SnCu2CaSe4 (No. 82) | MACE-MPA-0 (machine-learned potential) | polycrystalline shear modulus in the Voigt-Reuss-Hill approximation: 9.66 GPa | aggregate Young's modulus Y (VRH): 27.11 GPa | elastic stiffness c11: 57.27 GPa | elastic stiffness c12: 41.77 GPa | elastic stiffness c13: 42.08 GPa | elastic stiffness c33: 52.29 GPa
NbRuO4 (No. 65) | PET-OMat-S (machine-learned potential) | polycrystalline shear modulus in the Voigt-Reuss-Hill approximation: 78.16 GPa | aggregate Young's modulus Y (VRH): 209.2 GPa | Poisson's ratio (Voigt–Reuss–Hill average): 0.338 | speed of sound (longitudinal, polycrystalline): 7.189 km s⁻¹ | shear sound speed (polycrystalline): 3.556 km s⁻¹ | ΘD (elastic): 525.7 K
AgNaCl2 (No. 164) | PET-OMAD-S (machine-learned potential) | polycrystalline shear modulus in the Voigt-Reuss-Hill approximation: 11.88 GPa | aggregate Young's modulus Y (VRH): 32.00 GPa | ω_max(Γ) of the simulation cell: 237.1 cm^-1 | energy per atom referenced to the P3m1 atomic arrangement: -2.525 meV/atom | Poisson's ratio (Voigt–Reuss–Hill average): 0.347 | speed of sound (longitudinal, polycrystalline): 3.569 km s⁻¹
PbSb2S2Te2 (No. 166) | LDA | polycrystalline shear modulus in the Voigt-Reuss-Hill approximation: 28.80 GPa | aggregate Young's modulus Y (VRH): 72.42 GPa | elastic stiffness c11: 99.07 GPa | elastic stiffness c12: 27.13 GPa | elastic stiffness c13: 34.88 GPa | elastic stiffness c33: 63.11 GPa
AlGa5As6 (No. 8) | GFN1-xTB (tight binding) | polycrystalline shear modulus in the Voigt-Reuss-Hill approximation: 29.32 GPa | aggregate Young's modulus Y (VRH): 74.74 GPa | Poisson's ratio (Voigt–Reuss–Hill average): 0.275 | Vickers hardness (empirical model): 4.427 GPa | speed of sound (longitudinal, polycrystalline): 4.418 km s⁻¹ | shear sound speed (polycrystalline): 2.463 km s⁻¹
Ga2PAs (No. 156) | GGA-PBEsol | polycrystalline shear modulus in the Voigt-Reuss-Hill approximation: 47.33 GPa | aggregate Young's modulus Y (VRH): 117.8 GPa | elastic stiffness c11: 146.5 GPa | elastic stiffness c12: 48.98 GPa | elastic stiffness c13: 32.34 GPa
AlIn3N4 (No. 156) | GGA-PBE | polycrystalline shear modulus in the Voigt-Reuss-Hill approximation: 60.15 GPa | aggregate Young's modulus Y (VRH): 157.0 GPa | elastic stiffness c11: 215.2 GPa | elastic stiffness c12: 95.63 GPa | elastic stiffness c13: 83.26 GPa
SrPbTi2O6 (Fm-3m), on the lattice of BaSrTi2O6 | GGA-PBEsol | polycrystalline shear modulus in the Voigt-Reuss-Hill approximation: 99.96 GPa | aggregate Young's modulus Y (VRH): 250.7 GPa | elastic stiffness c11: 298.8 GPa | elastic stiffness c12: 105.2 GPa | elastic stiffness c44: 102.1 GPa
MoSSe (P-3m1) | LDA | polycrystalline shear modulus in the Voigt-Reuss-Hill approximation: 46.84 GPa | aggregate Young's modulus Y (VRH): 113.1 GPa | elastic stiffness c11: 218.5 GPa | elastic stiffness c12: 52.64 GPa | elastic stiffness c13: 15.78 GPa
GaInS2 (No. 187) | MACE-MPA-0+D3(BJ) (machine-learned potential) | polycrystalline shear modulus in the Voigt-Reuss-Hill approximation: 19.95 GPa | aggregate Young's modulus Y (VRH): 49.43 GPa | elastic stiffness c11: 84.61 GPa | elastic stiffness c12: 28.70 GPa | elastic stiffness c13: 4.46 GPa | elastic stiffness c33: 54.14 GPa
RbSb2 (No. 227), at the lattice parameters of KSb2 | PET-OMAD-S (machine-learned potential) | polycrystalline shear modulus in the Voigt-Reuss-Hill approximation: 18.53 GPa | aggregate Young's modulus Y (VRH): 48.19 GPa | elastic stiffness c11: 63.51 GPa | elastic stiffness c12: 28.71 GPa | elastic stiffness c44: 19.32 GPa | Poisson's ratio (Voigt–Reuss–Hill average): 0.301
AgPdTi2 (No. 25) | MACE-MPA-0 (machine-learned potential) | polycrystalline shear modulus in the Voigt-Reuss-Hill approximation: 23.97 GPa | aggregate Young's modulus Y (VRH): 67.74 GPa | Poisson's ratio (Voigt–Reuss–Hill average): 0.413 | speed of sound (longitudinal, polycrystalline): 4.526 km s⁻¹ | shear sound speed (polycrystalline): 1.743 km s⁻¹ | ΘD (elastic): 232.0 K
NbKO3 (No. 221) | GGA-PBEsol | polycrystalline shear modulus in the Voigt-Reuss-Hill approximation: 120.4 GPa | aggregate Young's modulus Y (VRH): 298.4 GPa | elastic stiffness c11: 418.3 GPa | elastic stiffness c12: 76.99 GPa | elastic stiffness c44: 94.99 GPa [lab value: C11 255 GPa (cubic, high-temperature cubic phase), C12 80 GPa (cubic, high-temperature cubic phase), C44 90 GPa (cubic, high-temperature cubic phase)]
Al2AsSb (No. 160) | r²SCAN | polycrystalline shear modulus in the Voigt-Reuss-Hill approximation: 37.40 GPa | aggregate Young's modulus Y (VRH): 93.84 GPa | elastic stiffness c11: 118.9 GPa | elastic stiffness c12: 37.62 GPa | elastic stiffness c13: 32.38 GPa
CdHgZnS3 (Imm2) | PET-OMAD-S (machine-learned potential) | polycrystalline shear modulus in the Voigt-Reuss-Hill approximation: 20.49 GPa | aggregate Young's modulus Y (VRH): 55.58 GPa
fcc Pd | PET-OMAD-S (machine-learned potential) | polycrystalline shear modulus in the Voigt-Reuss-Hill approximation: 32.33 GPa | aggregate Young's modulus Y (VRH): 92.16 GPa | elastic stiffness c11: 219.8 GPa | elastic stiffness c12: 198.9 GPa | elastic stiffness c44: 65.58 GPa [lab value: shear modulus 43 GPa (polycrystal), Young's modulus 123 GPa (polycrystal, conventional grain size), C11 234.1 GPa (0 K, adiabatic), C12 176.04 GPa (fcc, single crystal, 300 K, adiabatic), C44 71.73 GPa (cubic, single crystal, 300 K)]
Zn3Rh3Hf2 (No. 99) | PET-OMAD-S (machine-learned potential) | polycrystalline shear modulus in the Voigt-Reuss-Hill approximation: 63.07 GPa | aggregate Young's modulus Y (VRH): 165.6 GPa | elastic stiffness c11: 220.6 GPa | elastic stiffness c12: 118.3 GPa | elastic stiffness c13: 114.4 GPa | elastic stiffness c33: 194.6 GPa
antiperovskite PbSr3O | WC (remark: doubtful) | polycrystalline shear modulus in the Voigt-Reuss-Hill approximation: 35.31 GPa | aggregate Young's modulus Y (VRH): 84.71 GPa | elastic stiffness c11: 85.90 GPa | elastic stiffness c12: 27.52 GPa | elastic stiffness c44: 40.10 GPa | Poisson's ratio (Voigt–Reuss–Hill average): 0.200
BP (No. 166) | GGA-PBE | polycrystalline shear modulus in the Voigt-Reuss-Hill approximation: 158.0 GPa | aggregate Young's modulus Y (VRH): 356.4 GPa | elastic stiffness c11: 393.2 GPa | elastic stiffness c12: 60.12 GPa | elastic stiffness c13: 33.44 GPa [lab value: BP (F-43m): shear modulus 136 GPa, Young's modulus 324 GPa]
Ru (Fm-3m) | MACE-MPA-0 (machine-learned potential) | polycrystalline shear modulus in the Voigt-Reuss-Hill approximation: 214.7 GPa | aggregate Young's modulus Y (VRH): 527.0 GPa | elastic stiffness c11: 524.2 GPa | elastic stiffness c12: 220.5 GPa | elastic stiffness c44: 270.8 GPa | Poisson's ratio (Voigt–Reuss–Hill average): 0.227 [lab value: Ru (P63/mmc): shear modulus 176 GPa, Young's modulus 430 GPa; Ru (hcp, P63/mmc): Poisson's ratio 0.25]
ZnPdMg (No. 74) | SevenNet-l3i5 (machine-learned potential) | polycrystalline shear modulus in the Voigt-Reuss-Hill approximation: 33.07 GPa | aggregate Young's modulus Y (VRH): 89.62 GPa
Al4PN3 (No. 215) | GGA-PBE (remark: doubtful) | polycrystalline shear modulus in the Voigt-Reuss-Hill approximation: 74.67 GPa | aggregate Young's modulus Y (VRH): 191.9 GPa | elastic stiffness c11: 215.7 GPa | elastic stiffness c12: 115.6 GPa | elastic stiffness c44: 97.66 GPa | Poisson's ratio (Voigt–Reuss–Hill average): 0.285
Zn2SeTe (P3m1) | Stillinger-Weber (force field) | polycrystalline shear modulus in the Voigt-Reuss-Hill approximation: 32.71 GPa | aggregate Young's modulus Y (VRH): 86.12 GPa | elastic stiffness c11: 132.3 GPa | elastic stiffness c12: 63.26 GPa | elastic stiffness c13: 49.14 GPa | elastic stiffness c33: 118.7 GPa
SnInAg7Au (No. 6) | SevenNet-0 (machine-learned potential) | polycrystalline shear modulus in the Voigt-Reuss-Hill approximation: 10.41 GPa | aggregate Young's modulus Y (VRH): 29.80 GPa | Poisson's ratio (Voigt–Reuss–Hill average): 0.431 | speed of sound (longitudinal, polycrystalline): 2.925 km s⁻¹ | shear sound speed (polycrystalline): 1.015 km s⁻¹ | ΘD (elastic): 127.7 K